Simulation summary

At the PBEsol level, LaB$_{12}$Pb in P4/mmm shows a lattice constant a of 4.160 Å, a lattice constant c of 8.341 Å, a density of 5.473 g/cm³, a mean distance to the nearest neighbour of 1.871 Å, a shortest distance from La to its first shell of neighbours of 3.049 Å and a longest distance from La to its first shell of neighbours of 3.056 Å.

Experimentally, SrHfO3 (Pm-3m) has a band gap of 6.1 eV (cubic perovskite). According to r2SCAN0, cubic SrHfO3 in Pm-3m has a computed band gap of 6.45 eV.

According to PET-OMat-S+D3(BJ) (machine-learned potential), 2H-WSe$_2$ in P6$_3$/mmc ((0001) in-plane biaxial strain of -2%) has an energy relative to the unstrained cell of 11.51 meV/atom and a mean in-plane stress, positive in tension of -4.745 GPa.

At the CHGNet 0.3.0 (machine-learned potential) level, W$_4$Mo$_3$N$_7$ in P$\bar{6}$m2 ((11$\bar{2}$0) in-plane biaxial strain of -1.2%) shows an energy relative to the unstrained cell of 3.616 meV/atom and a mean in-plane stress, positive in tension of -4.521 GPa.

According to PBEsol, Sr$_2$AlBiO$_6$ in P4/mmm (remark: doubtful) has a density of states within about 0.2 eV of the Fermi level of 0.055 states/eV per atom.

According to r2SCAN+rVV10, MgCo2O4 in Pmmn has an electron effective mass of 1.13 electron masses.

According to PBE, alpha-quartz SiO$_2$ in P3$_2$21 ((0001) in-plane biaxial strain of +1%) has an energy relative to the unstrained cell of 0.682 meV/atom and a mean in-plane stress, positive in tension of 0.821 GPa.

According to r2SCAN, KHgCl3 in Pm-3m (at 2 GPa) has a computed band gap of 0.00 eV.

According to r2SCAN, Pb$_3$Zr$_2$O$_7$ in I4/mmm (at a pressure of 3 GPa) has a change in volume of -1.929 %.

According to MACE-MPA-0 (machine-learned potential), GaAlSe3 in R-3c has a lowest optical phonon at the zone centre (negative if imaginary) of -71.58 cm⁻¹.

According to PBEsol, InGaBP$_3$ in P3m1 has a volume of 18.8 Å³ per atom.

According to PBE, Sc4Mn3Ga16 in P4/mmm has a lattice constant a of 5.932 Å and a lattice constant c of 11.14 Å.

According to PBEsol+D3(BJ), rock-salt LiH (uniaxially strained by +1.6% along [111], zero transverse strain) has a computed band gap of 2.68 eV.

At the PBEsol level, Lu2S3 in R-3c shows a volume of 23.1 Å³ per atom.

At the PBE level, Zn2STe in R3m (+1.6% biaxial strain in the (0001) plane) shows a hole mass (harmonic mean over directions) of 0.214 m_e.

According to PBE, Cd$_7$Se$_2$Te$_5$ in R3m (lattice fixed to that of Hg$_7$Se$_2$Te$_5$) has a mean distance to the nearest neighbour of 2.806 Å and a mean distance from the Cd site to its 4 nearest neighbours of 2.838 Å.